{"compound": "reconstructed C54 TiSi₂(001) slab with 7.7 N per nm² adsorbed", "system": "surface unit cell of 1.57 nm²", "method": "r²SCAN+rVV10", "remark": "a rebuilt layer, which a real surface needn't reach; from a provisional projection", "mean ICOHP of the intact back bonds to Si, Ti before the modification (surface Ti bonded to 1 N of the added atoms) [eV]": -1.73, "mean ICOHP of the intact back bonds to Si, Ti after the modification (surface Ti bonded to 1 N of the added atoms) [eV]": -1.57}
{"compound": "gaseous TeCl(OEt)", "system": "name: chloro(ethoxo)tellurium", "method": "G0W0@ωB97X-D3(BJ)//ωB97X-D3(BJ)", "binding energy of occupied level 1 (counted from the highest, with levels of like energy grouped) [eV]": 8.4}
{"compound": "unsupported (112) nanosheet comprising 8 cationic layers of t-HfO₂ (P42/nmc)", "system": "clean surfaces, biaxial strain ε = +3%, indices of the 3.6 × 3.6 × 5.2 Å bulk cell", "method": "one-shot HSE06 on r²SCAN+rVV10 orbitals and geometries", "remark": "not checked against measurements; it may have no barrier to the lower form; only metastable; the k-mesh can miss a band edge", "electron affinity (from the bulk band edge, mean of both faces) [eV]": 0.76}
{"compound": "bare Cu2O(111)", "system": "reaction TiCl4 → TiCl3* + Cl* (dissociative adsorption), 1.24 nm² surface cell", "method": "r²SCAN+rVV10", "remark": "not checked against measurements; other bonds change too", "reaction energy (from the separated reactants to the product) [eV]": -2.84}
{"compound": "H-terminated 4H-SiC(000-1) (one H per top C) with 6.1 H per nm² replaced by Cl", "system": "removal of one surface atom as SiCl4(g), surface unit cell of 0.98 nm²", "method": "rev-vdW-DF2//r²SCAN+rVV10", "remark": "not checked against measurements; an upper bound; on the hexagonally stacked one of this polytype's two terraces", "removal energy (at the easiest site found, with any ligands taken from the surface) [eV]": 3.44}
{"compound": "aqueous-phase reaction between NH₂OH and Si(GeH₃)₄ forming Si(GeH₃)₃(ONH₂) and GeH₄", "system": "un-ionized molecules at 1 M in pure water, without explicit solvation", "method": "LC-ωPBE-D3(BJ)/SMD//B3LYP-D4", "remark": "checked against only a few measurements", "Gibbs energy of reaction at 25 °C [kJ/mol]": -21.5}
{"compound": "Si-doped GaSb (F-43m, 2.7×10²⁰ cm⁻³, 1.56% of Ga sites substituted)", "system": "periodic dopant array, charge state q = 0, cell fixed to the undoped r2SCAN+rVV10 lattice, no SOC", "method": "TASK on r²SCAN geometries", "remark": "the same calculation in HSE06 missed its lab check", "calculated change in the band gap (undoped host with as many electrons in jellium) [eV]": -0.001}
{"compound": "amorphous GaZnO_x (Ga/Zn = 2/1)", "system": "Ga atom (neighbours O at 1.84, 1.88 and 1.94 Å; H at 1.60 Å; nearest metal Ga at 2.86 Å; 1.6 Å from the defect) at an O vacancy holding two H (charge 0; as two H on metals; the missing O was bonded to 2 Ga and 1 Zn; nearest metals Ga at 2.0 Å, Zn at 2.0 Å, Ga at 2.3 Å, Ga at 3.2 Å and Ga at 3.2 Å)", "method": "LAK on r²SCAN geometries", "remark": "such values missed their lab check; a learned potential made the glass", "quadrupole coupling C_Q of ⁷¹Ga [MHz]": -16.8, "field-gradient asymmetry η": 0.55}